binary-encounter-Bethe (BEB) theory on Hartree-Fock orbitals with an ωB97M-V threshold run on gaseous CoHF, name: fluorohydridocobalt (remark: not checked against measurements) finished: total ionization cross section at an incident electron energy of 15 eV = 0.490 Å², total ionization cross section at an incident electron energy of 20 eV = 1.38 Å²
binary-encounter-Bethe (BEB) theory on G0W0 levels//ωB97X-D3(BJ) run on gaseous SF3Cl, name: chlorotrifluorosulfur (remark: not checked against measurements) finished: total ionization cross section at an incident electron energy of 15 eV = 0.371 Å², total ionization cross section at an incident electron energy of 20 eV = 1.85 Å², total ionization cross section at an incident electron energy of 30 eV = 4.78 Å², total ionization cross section at an incident electron energy of 50 eV = 7.85 Å², total ionization cross section at an incident electron energy of 70 eV = 8.98 Å², total ionization cross section at an incident electron energy of 100 eV = 9.34 Å²
binary-encounter-Bethe (BEB) theory on G0W0 levels//ωB97X-D3(BJ) run on gaseous Si(SiH3)F3, name: trifluoro(silyl)silane (remark: not checked against measurements) finished: total ionization cross section at an incident electron energy of 15 eV = 0.526 Å², total ionization cross section at an incident electron energy of 20 eV = 2.29 Å², total ionization cross section at an incident electron energy of 30 eV = 5.63 Å², total ionization cross section at an incident electron energy of 50 eV = 8.58 Å², total ionization cross section at an incident electron energy of 70 eV = 9.51 Å², total ionization cross section at an incident electron energy of 100 eV = 9.64 Å²